First-principles data

| Compound | Symmetry | Functional | Result | observed |
|---|---|---|---|---|
| BaSiF6 | R-3m | r2SCAN | electron eff. mass (ab plane) 0.79 m0; electron effective mass along c 0.60 m0 | - |
| AcCmV2O8 | I-4m2 | r2SCAN | electron eff. mass (ab plane) 1.3 m0; electron effective mass along c 1.0 m0 | - |
| Ba3Br2F4 | I4/mmm | r2SCAN | electron eff. mass (ab plane) 0.46 m0; electron effective mass along c 1.7 m0 | - |
| In3PaBr7 | Cm, no. 8 | r2SCAN+rVV10 | effective mass of electrons at an angle of 2° to the crystallographic a axis 14 m0; effective mass of electrons along the crystallographic b axis 30 m0; electron effective mass along a direction 2° from the reciprocal axis c* 35 m0 | - |
| LiIn5Cl6 | C2/m, no. 12 | r2SCAN+rVV10 | effective electron mass at 18° to the c direction 0.21 m0; effective mass of electrons along the crystallographic b axis 0.63 m0; me* at 18° from the (100) plane normal 0.97 m0 | - |
| C4H4N2NiO10V4 | Cmcm, no. 63 | r2SCAN+rVV10 | effective mass of electrons along the crystallographic b axis 2.3 m0; electron effective mass along c 4.3 m0 | - |
| UVO5 | Pbcm | r2SCAN+U | electron effective mass along c 0.65 m0; effective mass of electrons along the crystallographic b axis 0.88 m0 | - |
| CsK2InO3 | C2/m | r2SCAN | me* (8° from [101]) 0.41 m0; effective mass of electrons along the crystallographic b axis 0.43 m0; me* (5° from [10−1]) 0.50 m0 | - |
| Rb3K3SrI8 | R-3m, no. 166 | r2SCAN+rVV10 | electron eff. mass (ab plane) 0.36 m0; electron effective mass along c 0.35 m0 | - |
| La2SeF4 | R-3m, no. 166 | r2SCAN | electron eff. mass (ab plane) 3.9 m0; electron effective mass along c 13 m0 | - |
| SrC2 | Immm, no. 71 | r2SCAN | electron effective mass along c 0.42 m0; effective mass of electrons along the crystallographic b axis 0.87 m0; electron effective mass me* along the a direction 1.2 m0 | - |
| hexagonal La(OH)3 | P63/m | r2SCAN | electron eff. mass (ab plane) 0.69 m0; electron effective mass along c 0.58 m0 | - |
| CsMoBr6 | C2/c, no. 15 | r2SCAN+U+rVV10 | effective mass of electrons at an angle of 10° to the crystallographic a axis 1.4 m0; effective mass of electrons along the crystallographic b axis 1.6 m0; electron effective mass along a direction 10° from the reciprocal axis c* 4.2 m0 | - |
| WO3 | P-421m, no. 113 | r2SCAN | electron eff. mass (ab plane) 0.85 m0; electron effective mass along c 4.5 m0 | WO3 (P21/c): electron mass 0.9 m_e (298 K, approximate value) |
| α-HgI2 | P42/nmc | r2SCAN+rVV10 | electron eff. mass (ab plane) 0.21 m0; electron effective mass along c 0.26 m0 | HgI2 (phase not stated): electron mass 0.37 m_e (single crystal, in the basal plane, 1.2 K, cyclotron resonance), electron mass 0.39 m_e (along c, polaron mass, at 5 K or lower, cyclotron resonance) |
| Hg3TiO2F6 | R-3m, no. 166 | r2SCAN+rVV10 | electron eff. mass (ab plane) 0.30 m0; electron effective mass along c 0.80 m0 | - |
| Cs2Rb2RuO4 | C2/m, no. 12 | r2SCAN | electron effective mass me* along the a direction 5.5 m0; effective mass of electrons along the crystallographic b axis 9.9 m0; conduction-band effective mass normal to the (001) plane 34 m0 | - |
| strontium fluorapatite (Sr5(PO4)3F) | - | r2SCAN | electron eff. mass (ab plane) 0.50 m0; electron effective mass along c 0.49 m0 | - |
| ZnGa2Cl6 | C2/c, no. 15 | r2SCAN+rVV10 | me* at 6° from the (100) plane normal 1.4 m0; effective electron mass at 6° to the c direction 1.5 m0; effective mass of electrons along the crystallographic b axis 1.7 m0 | - |
| OsCl4 | Cmmm, no. 65 | r2SCAN+rVV10 | electron effective mass me* along the a direction 2.6 m0; electron effective mass along c 4.0 m0; effective mass of electrons along the crystallographic b axis 18 m0 | - |
| CsH2AsO4 | Fdd2 | r2SCAN | effective mass of electrons along the crystallographic b axis 0.49 m0; electron effective mass me* along the a direction 0.49 m0; electron effective mass along c 0.58 m0 | - |
| Fr2NaMnH6 | P-3m1, no. 164 | r2SCAN | electron eff. mass (ab plane) 1.4 m0; electron effective mass along c 2.2 m0 | - |
| LiCaMoF6 | P42nm | r2SCAN+U | electron eff. mass (ab plane) 3.1 m0; electron effective mass along c 4.0 m0 | - |
| K3Er3ZrSe8 | R-3m | r2SCAN+rVV10 | electron eff. mass (ab plane) 0.67 m0; electron effective mass along c 1.7 m0 | - |